Simulation summary

| Compound | Space group | System | Functional | Remark | Result |
|---|---|---|---|---|---|
| NaO | No. 64 | V(Na)^{0} center, simulation box of 32 atoms | r2SCAN | - | mean outward shift of the defect site's first shell of neighbours 0.083 Å; largest shift of a host atom 0.158 Å |
| V2Ta3N5 | No. 187 | v(Ta)^{0} center (site 1 of 2), simulation box of 40 atoms | r2SCAN+SOC | - | density of states within about 0.4 eV of the Fermi level 0.191 states/eV per atom |
| In5AlAs3Sb3 | Pm | Cd substituting for In (site 4 of 5), 1 in 10 | r2SCAN | - | substitution energy 0.7 eV |
| Ba3Mn2CoO9 | R3m | neutral O vacancy (site 1 of 3), 30-atom cell | PBEsol | - | density of states within about 0.4 eV of the Fermi level 0.350 states/eV per atom; net spin moment of the cell 0.000 μB; largest spin moment on one atom 2.320 μB |
| Al3Zr5N | No. 193 | S(N) center, substituted fraction x = 1/4 | HSE12 | - | density of states within about 0.4 eV of the Fermi level 0.418 states/eV per atom |
| Co4VHf | No. 216 | v(V)^{0} center, simulation box of 24 atoms | PBEsol+DMFT | - | largest lasting moment of a d shell in the paramagnet 0.572 μB; largest instantaneous moment of a d shell 2.034 μB |
| IrCuAl2 | Cmme | Zn substituting for Al (14-fold site), 1 in 24 | SOGGA11 | doubtful: it includes the strain energy of another functional's geometry | substitution energy 0.6 eV |
| ordered Hf0.4Zr0.2Ti0.4S2 | No. 12 | 2D form, 1-layer-thick film | LDA | - | electron affinity 5.9 eV |
| Cu7Al6 | R-3m | - | HSE06 | doubtful | density of states within about 0.4 eV of the Fermi level 0.255 states/eV per atom |
| AuCu3Ag10 | No. 6 | - | PET-OMat-S (machine-learned potential) | - | transverse speed of sound in a polycrystal 1.521 km/s; elastic Debye temperature 200.4 K |
| Li7AuN2 | Cmmm | C substituting for N, 1 in 12 | mBEEF | - | net spin moment of the cell 1 μB; largest spin moment on one atom 0.420 μB |
| SbSeCl | No. 186 | Br(Se) center, substituted fraction x = 1/18 | r2SCAN+D3(BJ) | doubtful | substitution energy 0.1 eV |
| NiEuSi2 | No. 63 | Ca(Eu) center, substituted fraction x = 1/8 | r2SCAN | not the ground state | density of states within about 0.4 eV of the Fermi level 1.354 states/eV per atom; spin polarisation near the Fermi level 70.65 %; net spin moment of the cell 47.33 μB; largest spin moment on one atom 6.682 μB |
| Sr2SbBr | No. 166 | - | LDA | doubtful: it includes the strain energy of another functional's geometry | formation energy -1.6 eV per atom |
| AlZr2Sc | No. 123 | - | SevenNet-0 (machine-learned potential) | doubtful: it relaxed to a cell whose proportions differ from the given one's by over 8% | bulk modulus 91 GPa |
| SnPdRh2 | No. 139 | - | PBEsol | - | volume 15 Å³ per atom |
| CsCl-type CuPd | - | Re(Cu) center, substituted fraction x = 1/16 | MS-B86bl | - | density of states within about 0.4 eV of the Fermi level 0.583 states/eV per atom |
| Zn2Ni9Ta | No. 123 | Ga(Zn) center, substituted fraction x = 1/8 | PET-OMat-S (machine-learned potential) | - | substitution energy -0.7 eV |
| CaAgZn4 | F-43m | Zr substituting for Ca, 1 in 4 | LDA | - | density of states within about 0.4 eV of the Fermi level 0.442 states/eV per atom |
| AlAu2Zr | No. 225 | - | HSEsol | - | mean Fermi velocity 8.897 10⁵ m/s |
| Ga3Ti5 | No. 140 | (1 0 1) facet, 6.6 Å thick film | PBEsol | - | net magnetic moment 0.3 μB per atom |
| InSb3STe5 | Cm | sheet, 2 layers | rVV10 | doubtful | ionization potential 5.3 eV |
| Ga5In2Sb7 | No. 119 | Cd(Ga) center (site 1 of 3), substituted fraction x = 1/10 | r2SCAN | - | substitution energy 0.6 eV |
| CuKO | No. 139 | - | r2SCAN | - | calculated widest gap near the Fermi level 1.608 eV; calculated gap between filled and empty levels 1.608 eV |